Computed values

gaseous TiMeCl3⁻, doublet, anion of: trichloro(methyl)titanium / ωB97X-D3(BJ) / Ti-C distance 2.102 Å / Ti-Cl distance (center to ligand) 2.309 Å / smallest C-Ti-Cl angle 102 degrees / largest C-Ti-Cl angle 109 degrees / smallest Cl-Ti-Cl angle 108 degrees / largest Cl-Ti-Cl angle 115 degrees
the gas-phase ligand exchange TiCpCl3 + Al(CH3)3 → Ti(CH3)CpCl2 + Al(CH3)2Cl / ωB97X-D3(BJ) / Ti-C distance (new bond in the first product) 2.06 Å / Ti-C Mayer bond order (new bond in the first product) 1.17 / Hirshfeld charge on the Ti in the first product 0.37 e / Al-Cl distance (new bond in the second product) 2.11 Å / Al-Cl Mayer bond order (new bond in the second product) 1.14 / Hirshfeld charge on the Al in the second product 0.58 e
the gas-phase ligand exchange TiCl4 + Zn(C2H5)2 → Ti(C2H5)Cl3 + Zn(C2H5)Cl / ωB97X-D3(BJ) / Ti-C distance (new bond in the first product) 2.01 Å / Ti-C Mayer bond order (new bond in the first product) 1.14 / Hirshfeld charge on the Ti in the first product 0.44 e / Zn-Cl distance (new bond in the second product) 2.11 Å / Zn-Cl Mayer bond order (new bond in the second product) 1.02 / Hirshfeld charge on the Zn in the second product 0.50 e
ligand-exchange pathway from TiCl4 + Al(CH3)3 to Ti(CH3)Cl3 + Al(CH3)2Cl in the gas phase / ωB97X-D3(BJ) / Ti-C distance (new bond in the first product) 2.01 Å / Ti-C Mayer bond order (new bond in the first product) 1.20 / Hirshfeld charge on the Ti in the first product 0.45 e / Al-Cl distance (new bond in the second product) 2.11 Å / Al-Cl Mayer bond order (new bond in the second product) 1.14 / Hirshfeld charge on the Al in the second product 0.58 e
gaseous TiEt, name: ethyltitanium / ωB97X-D3(BJ) / Ti-C distance (center to ligand) 2.131 Å